[r2SCAN] amorphous indium-zinc oxide (2:1 In:Zn), O atom (neighbours Zn at 2.03 Å (which has 4 O), In at 2.14 Å (5 O), In at 2.25 Å (6 O), In at 2.29 Å (6 O); 2.67 Å from the defect) at an O vacancy (charge 0; the missing O was bonded to 3 In and 1 Zn; nearest metals In at 1.7 Å, In at 2.2 Å, Zn at 2.3 Å, In at 2.7 Å and Zn at 3.4 Å) (remark: such values missed their lab check; a learned potential made the glass; it may ionize in a larger cell): ¹⁷O QCC (C_Q) = 2.33 MHz, quadrupole asymmetry parameter η = 0.51
[HSE06 band edges on the r2SCAN+rVV10 line-up] short-circuited Ru(0001)/Hf0.5Zr0.5O2(111)/Ru(0001) capacitor with a polar Pca2_1 film, 6 cation planes thick, ordered alloy, hcp Ru strained to fit the film, abrupt single-domain model, polarization counted from cubic fluorite, with Sr in place of all the outermost cations and 1 O removed for each outermost cation at its top interface, polarized toward the top interface (remark: this method missed its lab check; rough, as the potential in the film isn't linear): electron barrier height for polarization directed away from the interface = 2.07 eV, electron barrier height for polarization directed toward the interface = 3.09 eV, p-type Schottky barrier with polarisation pointing away from the interface = 3.75 eV, Schottky barrier for holes ΦBp (P toward the contact) = 2.73 eV
[r2SCAN] α-quartz GeO2 [P3_121], Pd interstitial, lowest-energy state along the hop path (remark: a rival form or path lies close; not checked against measurements): P_min (q = 0), lowest principal value of the elastic dipole tensor Pij (P > 0 for expansion) = 2.6 eV, P2 (q = 0), elastic dipole tensor eigenvalue with P1 ≤ P2 ≤ P3 (positive for expansion) = 5.1 eV, highest principal component of the elastic dipole tensor, P_max (charge state 0, positive for expansion of the host) = 8.6 eV
[optB88-vdW//rev-vdW-DF2] reaction Ni(tmeda)(CH3)Cl* + H* → Ni(tmeda)Cl* + CH4* on Al-terminated Ni2Al3(10-11), tmeda: tetramethylethylenediamine (remark: this method puts whole depositions too far uphill; a bond is so stretched that an adsorbate may be little more than its pieces): energy of reaction with all species adsorbed separately = -0.30 eV
[rev-vdW-DF2] bare GaN(10-10), ordered monolayer of the alcohol C4H10O (R-OH → RO* + H*, R = butyl, H* on a surface anion), 4.06 molecules per nm², 2 per cell (remark: this kind of calculation missed its lab check; such tilts were far too large): mean chain tilt from the substrate normal = 55.5 °
[r2SCAN molecular dynamics] Si3N4, knocked-on nitrogen atom, β-Si3N4, 3-fold-axis site, 3-coordinated (Si), 182 atoms at 0 K, PKA along hexagonal [-0.96 1 -0.04 0.97], 15° from the nearest bonded-neighbour direction, 0.5 Å impact parameter on the Si atom 1.7 Å ahead (remark: not checked against measurements; from the kinematics of one head-on collision with a free atom): E_min of H ions to transfer Ed (any surviving defect) = 164 eV, E_min of He ions to transfer Ed (any surviving defect) = 59.3 eV, E_min of B ions to transfer Ed (any surviving defect) = 41.7 eV, E_min of F ions to transfer Ed (any surviving defect) = 42.0 eV, E_min of Ar ions to transfer Ed (any surviving defect) = 53.3 eV, E_min of As ions to transfer Ed (any surviving defect) = 77.2 eV
[r2SCAN] an SnS-type monolayer of SnGeTe2 (Ge and Te above, Sn and Te below), in a form with the polar displacement along the diagonal, on its own relaxed lattice (remark: not checked against measurements): energy referenced to the polar state = 33.16 meV per 4-atom cell
[HSE06] Sn on Ga's site with added H near the interface of amorphous Al2O3 on β-Ga2O3(-201), 7.0 Å into the β-Ga2O3 from interface 1 (remark: one site in one model; shallow levels aren't counted; its depth differs with its charge): stable charge across the gap of β-Ga2O3 = 2 e